Simulation summary

According to r2SCAN, K₆OSeS (P3m1, no. 156) (periodic 1/1 multilayer) has a median energy of the optical transitions of 6.316 eV. At the r2SCAN level, AuCu₂ (Cmcm, no. 63) shows a lattice constant a of 3.652 Å, a lattice constant b of 11.62 Å, a lattice constant c of 3.845 Å, a density of 13.19 g/cm³, a mean distance to the nearest neighbour of 2.602 Å and a mean distance from Au to its 12 nearest neighbours of 2.699 Å. At the PBEsol+D3(BJ) level, CuHg₂BSe₂S₂ (C2, no. 5) (periodic 1/1 multilayer) shows a formation energy of -0.24 eV per atom. At the MACE-MPA-0 (machine-learned potential) level, Ag₂CuNiIn₄ (P-6m2, no. 187) (periodic 2/2 multilayer) shows a formation energy of 0.07 eV per atom.